DFT results

We ran r²SCAN shifted to the HSE06 gap on NaY(PO<sub>4</sub>)F (C2/m, No. 12) and found that its onset of direct absorption at 1 per μm is 8.09 eV, its calculated onset above band gap is 0.58 eV, its onset of direct absorption at 10 per μm is 8.22 eV, its direct absorption at 589 nm is 0.00 per μm and its efficiency of an ideal solar cell 0.5 μm thick by direct absorption is 0.0 %.
When Ca<sub>3</sub>RhO<sub>6</sub> (R-3, No. 148) is calculated with r2SCAN, the Curie temperature is 37 K, the mean field temperature is 50 K, the Curie Weiss temperature is -58 K and the magnon bandwidth is 8.9 meV.
We ran r²SCAN+U on CrSb(SeO<sub>3</sub>)<sub>4</sub> (P2<sub>1</sub>/c, No. 14) and found that its field gradient Vzz (Cr) is 1.16 ×10²¹ V/m², its field gradient's asymmetry (Cr) is 0.41, its quadrupole coupling size (Cr) is 4.20 MHz, its highest NQR line (Cr) is 2.16 MHz, its field gradient Vzz (Sb) is -5.48 ×10²¹ V/m² and its field gradient's asymmetry (Sb) is 0.36.
When NaAuGeTe<sub>3</sub> (P2<sub>1</sub>/m, No. 11) is calculated with r²SCAN+rVV10, the plasma frequency is 0.89 eV, the rms Fermi velocity is 2.15 ×10⁵ m/s, the resistivity times mean free path is 166 ×10⁻¹⁶ Ω m², the lowest plasma frequency is 0.35 eV, the highest plasma frequency is 1.33 eV and the resistivity times mean free path along best axis is 81.1 ×10⁻¹⁶ Ω m².
When Tl<sub>4</sub>N<sub>2</sub>Br<sub>5</sub> (C2/m, No. 12) is calculated with r²SCAN+rVV10, the plasma frequency is 1.25 eV, the rms Fermi velocity is 2.42 ×10⁵ m/s, the resistivity times mean free path is 79.5 ×10⁻¹⁶ Ω m², the lowest plasma frequency is 0.44 eV, the highest plasma frequency is 1.56 eV and the resistivity times mean free path along best axis is 53.8 ×10⁻¹⁶ Ω m².
When LaAgSb (P63/mmc) is calculated with r²SCAN+rVV10, the colour CIELAB (L*) is 75, the colour CIELAB (a*) is 0.00, the colour CIELAB (b*) is 5 and the colour CIELAB (C*) is 5.
We ran r²SCAN+rVV10 on InBi (P6<sub>3</sub>/m, No. 176) and found that its field gradient Vzz (In) is 7.74 ×10²¹ V/m², its field gradient's asymmetry (In) is 0.21, its quadrupole coupling size (In) is 145 MHz, its highest NQR line (In) is 24.0 MHz, its field gradient Vzz (Bi) is 6.62 ×10²¹ V/m² and its field gradient's asymmetry (Bi) is 0.79.
We ran r²SCAN+rVV10 on Ca(SH)Cl (C2/m) and found that its quadrupole coupling size (H) is 0.158 MHz, its highest NQR line (H) is 0.119 MHz, its field gradient Vzz (S) is 16.6 ×10²¹ V/m², its field gradient's asymmetry (S) is 0.09, its quadrupole coupling size (S) is 27.9 MHz and its highest NQR line (S) is 14.0 MHz.
We ran r2SCAN on BaSrPb<sub>2</sub>O<sub>6</sub> (Pmc2<sub>1</sub>, No. 26) and found that its volume is 15.3 Å³ per atom.
We ran r2SCAN on FePt<sub>3</sub> (I4/mmm, No. 139) and found that its resistivity times mean free path along worst axis is 11.9 ×10⁻¹⁶ Ω m² and its spin polarisation of current is 24 %.
When C<sub>3</sub>H<sub>14</sub>F<sub>5</sub>N (P-1, No. 2) is calculated with r²SCAN+rVV10 shifted to the HSE06 gap, the refractive index at long wavelengths is 1.40, the electronic permittivity is 1.97, the refractive index at 589 nm is 1.41, the birefringence at long wavelengths is 0.033, the birefringence at 589 nm is 0.034 and the Abbe number is 100.
When ZnMn<sub>4</sub>S<sub>8</sub> (F-43m, No. 216) is calculated with r2SCAN, the bulk modulus is 64 GPa.